formula; symmetry; functional; remark; result
vacancy-ordered double perovskite Rb2PdBr6; -; HSE06 with spin–orbit coupling; -; "σ/τ at zero doping and T = 600 K 9e-05 ×10¹⁸ per Ω m s; σ/τ at zero doping and T = 900 K 0.0085 ×10¹⁸ per Ω m s"
CaGe2 (calcium germanide); No. 164; r2SCAN with spin–orbit coupling; The undoped crystal's own electrons and holes change the coefficient by 10 μV/K or more up to 10²⁰ per cm³ at 300 K, up to 10²⁰ at 600 K and up to 10²⁰ at 900 K, and the second set's often at heavier doping and lower temperature too. Those values, of which some even have their sign reversed, hang on the overlap, and on giving electrons and holes the same relaxation time. r2SCAN can close a real gap. HSE06 gives these bands no gap; "c-axis electrical conductivity per relaxation time σ/τ of the undoped material at 300 K 51 ×10¹⁸ per Ω m s; c-axis electrical conductivity per relaxation time σ/τ of the undoped material at 600 K 47 ×10¹⁸ per Ω m s; c-axis electrical conductivity per relaxation time σ/τ of the undoped material at 900 K 48 ×10¹⁸ per Ω m s"
Cu2MgSnSe4 (copper magnesium tin selenide); No. 111; HSE06 with spin–orbit coupling; -; "σ/τ at zero doping and T = 300 K 0.00059 ×10¹⁸ per Ω m s; σ/τ at zero doping and T = 600 K 0.084 ×10¹⁸ per Ω m s; σ/τ at zero doping and T = 900 K 0.58 ×10¹⁸ per Ω m s"
YbB6 (ytterbium boride); No. 221; HSE06 with spin–orbit coupling; -; "σ/τ at zero doping and T = 300 K 13 ×10¹⁸ per Ω m s; σ/τ at zero doping and T = 600 K 28 ×10¹⁸ per Ω m s; σ/τ at zero doping and T = 900 K 42 ×10¹⁸ per Ω m s"
BaHfOS2; No. 123; HSE06 with spin–orbit coupling; -; σ/τ at zero doping and T = 900 K 2.5e-05 ×10¹⁸ per Ω m s
HfS2 (hafnium sulfide); No. 194; r2SCAN with spin–orbit coupling; The undoped crystal's own electrons and holes change the coefficient by 10 μV/K or more up to 10¹⁸ per cm³ at 900 K, and the second set's often at heavier doping and lower temperature too. Those values hang on the gap, and on giving electrons and holes the same relaxation time. r2SCAN usually makes a gap too narrow. HSE06 gives these bands a gap of 1.82 eV; σ/τ at zero doping and T = 600 K 3.9e-05 ×10¹⁸ per Ω m s
Ba8Bi4OF2; I4/mmm; r2SCAN with spin–orbit coupling; The undoped crystal's own electrons and holes change the coefficient by 10 μV/K or more up to 10¹⁹ per cm³ at 300 K, up to 10¹⁹ at 600 K and up to 10²⁰ at 900 K, and the second set's often at heavier doping and lower temperature too. Those values hang on the gap, and on giving electrons and holes the same relaxation time. r2SCAN usually makes a gap too narrow. HSE06 gives these bands a gap of 0.38 eV; "c-axis electrical conductivity per relaxation time σ/τ of the undoped material at 300 K 0.038 ×10¹⁸ per Ω m s; c-axis electrical conductivity per relaxation time σ/τ of the undoped material at 600 K 0.055 ×10¹⁸ per Ω m s; c-axis electrical conductivity per relaxation time σ/τ of the undoped material at 900 K 0.061 ×10¹⁸ per Ω m s"
Nb5Ga13; Cmmm; r2SCAN with spin–orbit coupling; The undoped crystal's own electrons and holes change the coefficient by 10 μV/K or more up to 10²¹ per cm³ at 300 K, up to 10²¹ at 600 K and up to 10²¹ at 900 K, and the second set's often at heavier doping and lower temperature too. Those values hang on the overlap, and on giving electrons and holes the same relaxation time. HSE06 gives these bands no gap; "c-axis electrical conductivity per relaxation time σ/τ of the undoped material at 300 K 230 ×10¹⁸ per Ω m s; c-axis electrical conductivity per relaxation time σ/τ of the undoped material at 600 K 230 ×10¹⁸ per Ω m s; c-axis electrical conductivity per relaxation time σ/τ of the undoped material at 900 K 230 ×10¹⁸ per Ω m s"
CaMgTe2 (calcium magnesium telluride); No. 166; HSE06 with spin–orbit coupling; -; σ/τ at zero doping and T = 900 K 1.4e-05 ×10¹⁸ per Ω m s
NaCd4P3 (sodium cadmium phosphide); No. 166; HSE06 with spin–orbit coupling; -; σ/τ at zero doping and T = 300 K 3.3e-06 ×10¹⁸ per Ω m s
CdO (cadmium oxide); No. 156; HSE06 with spin–orbit coupling; -; "σ/τ at zero doping and T = 600 K 0.00025 ×10¹⁸ per Ω m s; σ/τ at zero doping and T = 900 K 0.014 ×10¹⁸ per Ω m s"
Ba3AlP3 (barium aluminum phosphide); No. 64; HSE06 with spin–orbit coupling; -; σ/τ at zero doping and T = 600 K 1.8e-05 ×10¹⁸ per Ω m s